With r²SCAN, we obtain for HfNb3Fe8 (P3m1) a D(EF) with spin-orbit interaction of 0.81 per eV per atom and a cohesive energy including spin-orbit coupling of 5.24 eV/atom.
Calculations on Sc2HfNi4Ge2Si2 (Immm) with r²SCAN yield an optical absorption per unit volume of a small spherical particle in water between 400 and 700 nm of 14 μm²/μm³ and an optical absorption per unit volume of a small spherical particle in water between 700 and 1350 nm of 4.9 μm²/μm³.
With r2SCAN+rVV10, we obtain for Ga4SnSb2Se (I-42m) a mean energy of the filled tin 5p states measured from the valence band edge of -2.51 eV, a 5s-projected electron count per Sb site in the occupied bands of 1.4, a mean energy of the filled antimony 5s states measured from the valence band edge of -9.61 eV, a 5p-projected electron count per Sb site in the occupied bands of 3.4, a mean energy of the filled antimony 5p states measured from the valence band edge of -2.94 eV and a 4p-projected electron count per Se site in the occupied bands of 4.3.
Calculations on CrRu2Zn (P4/mmm) with r²SCAN yield an ε2 at 0.5 eV excluding the intraband (Drude) term of 47, an ε2 at 0.75 eV excluding the intraband (Drude) term of 33, an ε2 at 1 eV excluding the intraband (Drude) term of 35, an ε2 at 1.25 eV excluding the intraband (Drude) term of 41, an ε2 at 1.5 eV excluding the intraband (Drude) term of 49 and an ε2 at 2 eV excluding the intraband (Drude) term of 38.